Crystal  Space group  Case  Functional  Remark  Result
SiGe  Pm  -3% uniaxial strain along [001], other dimensions held  PBEsol  doubtful: the gap is so narrow that the bands may be crossed or inverted  calculated lowest direct bandgap 0.238 eV
HfAl2SrO6  P4/mmm  -  revTPSS  doubtful: it includes the strain energy of another functional's geometry  heat of formation -3.0 eV atom⁻¹
Al4Ag3Ti7  P4mm  -  LDA  -  density of electronic states g(E) within roughly 0.4 eV on either side of the Fermi level 1.028 states/eV per atom
TiSnPb2O6  Fm-3m  -  PBE  doubtful  hole conductivity effective mass (directional harmonic mean) 0.833 m_0
ScYAl2N4  Pm  on the lattice of ScInAl2N4  GW (G0W0@PBE)  -  calculated E_gap 3.3 eV
Ga2In2SeTe3  Fmm2  -  PET-MAD-S 1.6 (machine-learned potential)  -  volume per atom 30 Å3/atom
AlRuLa2O6  P4/mmm  -  LDA  -  DOS(E_F) 0.369 states/eV per atom
ordered Sn0.5Ge0.5  R-3m  under biaxial strain of +1% in the (0001) plane  r2SCAN  -  density of electronic states g(E) within roughly 0.2 eV on either side of the Fermi level 0.146 states/eV per atom; strain energy 1.604 meV atom⁻¹; mean biaxial stress (tension positive) 0.996 GPa
ZrSrO3  Pm-3m  in the SrTiO3 lattice  AM05  -  hole conductivity effective mass (directional harmonic mean) 0.559 m_0
AuHf2  I4/mmm  in the Hf2Cu lattice  r2SCAN  -  density of electronic states g(E) within roughly 0.2 eV on either side of the Fermi level 0.318 states/eV per atom; ⟨v_F⟩ 5.468 10⁵ m/s
rhombohedral MoS2  -  +0.75% shear deformation between [0001] and [11-20]  PBE+D3(BJ)  -  mean nearest-neighbour distance 2.399 Å; minimum first-shell coordination distance d_min of Mo 2.399 Å; longest Mo–X distance (X = first-shell neighbor) 2.401 Å
TlNaSb2Se4  C2/m  uniaxial strain ∥ [001]: -1%  PBEsol  -  volume per atom 26 Å3/atom